DFT results

At the PBEsol+DMFT level, Ba2PdNiSb2 (P-6m2) (-1.2% biaxial strain in the (0001) plane) shows a largest screened d-shell local moment in the paramagnetic phase of 0.404 μB, a largest equal-time local magnetic moment of any d shell of 0.979 μB and a quasiparticle mass enhancement 1/Z of 2.036. At the PBEsol+DMFT level, TiSn3S2Se4Te2 (P3m1) (on the lattice of TiMo3S2Se4Te2) shows a largest screened d-shell local moment in the paramagnetic phase of 0.300 μB, a largest equal-time local magnetic moment of any d shell of 1.667 μB and a quasiparticle mass enhancement 1/Z of 1.080. At the PBEsol+DMFT level, KTlMnSnI6 (R3) (on the lattice of TlAgMnSnI6) shows a largest screened d-shell local moment in the paramagnetic phase of 4.841 μB and a largest equal-time local magnetic moment of any d shell of 4.858 μB. At the PBEsol+DMFT level, Mo2P (I4/mcm) shows a largest screened d-shell local moment in the paramagnetic phase of 0.098 μB, a largest equal-time local magnetic moment of any d shell of 1.758 μB and a quasiparticle mass enhancement 1/Z of 1.127. According to PBEsol+DMFT, BaPd2Sb2 (I4/mmm) has a largest screened d-shell local moment in the paramagnetic phase of 0.021 μB, a largest equal-time local magnetic moment of any d shell of 0.652 μB and a quasiparticle mass enhancement 1/Z of 1.014. According to PBEsol+DMFT, Ba2CuO3 (Immm) (+3.6% biaxial strain in the (001) plane, other dimensions held) has a largest screened d-shell local moment in the paramagnetic phase of 0.041 μB, a largest equal-time local magnetic moment of any d shell of 0.652 μB and a quasiparticle mass enhancement 1/Z of 1.120. According to PBEsol+DMFT, Nb2CoIrNi8 (P-4m2) has a largest screened d-shell local moment in the paramagnetic phase of 1.406 μB, a largest equal-time local magnetic moment of any d shell of 1.778 μB and a quasiparticle mass enhancement 1/Z of 2.862. According to PBEsol+DMFT, Ba2NiAg3Si2 (P3m1) (at 6 GPa) has a largest screened d-shell local moment in the paramagnetic phase of 0.063 μB, a largest equal-time local magnetic moment of any d shell of 0.918 μB and a quasiparticle mass enhancement 1/Z of 1.105. According to PBEsol+DMFT, Sc2FeAg (P4/mmm) has a largest screened d-shell local moment in the paramagnetic phase of 0.138 μB, a largest equal-time local magnetic moment of any d shell of 1.658 μB and a quasiparticle mass enhancement 1/Z of 1.106. At the PBEsol+DMFT level, Ni3Sn (P6_3/mmc) shows a largest screened d-shell local moment in the paramagnetic phase of 0.079 μB, a largest equal-time local magnetic moment of any d shell of 0.982 μB and a quasiparticle mass enhancement 1/Z of 1.499. At the PBEsol+DMFT level, hcp Fe (+1% uniaxial strain along [1-100]) shows a largest screened d-shell local moment in the paramagnetic phase of 0.332 μB, a largest equal-time local magnetic moment of any d shell of 1.862 μB and a quasiparticle mass enhancement 1/Z of 1.552. According to PBEsol+DMFT, V5W2Cr (I4/mmm) has a largest screened d-shell local moment in the paramagnetic phase of 0.351 μB, a largest equal-time local magnetic moment of any d shell of 2.032 μB and a quasiparticle mass enhancement 1/Z of 1.244. At the PBEsol+DMFT level, RuRhNi2Cu8 (I4/mmm) shows a largest screened d-shell local moment in the paramagnetic phase of 0.589 μB, a largest equal-time local magnetic moment of any d shell of 1.620 μB and a quasiparticle mass enhancement 1/Z of 1.475. At the PBEsol+DMFT level, Co4Ni3Ga (I4/mmm) (-0.5% biaxial strain in the (001) plane) shows a largest screened d-shell local moment in the paramagnetic phase of 0.872 μB, a largest equal-time local magnetic moment of any d shell of 1.609 μB and a quasiparticle mass enhancement 1/Z of 2.295. At the PBEsol+DMFT level, Fe5CoRh2 (I4/mmm) (-1.5% biaxial strain in the (001) plane) shows a largest screened d-shell local moment in the paramagnetic phase of 2.457 μB and a largest equal-time local magnetic moment of any d shell of 2.714 μB. According to PBEsol+DMFT, Rh2Co (C2/m) has a largest screened d-shell local moment in the paramagnetic phase of 0.954 μB, a largest equal-time local magnetic moment of any d shell of 1.730 μB and a quasiparticle mass enhancement 1/Z of 1.883.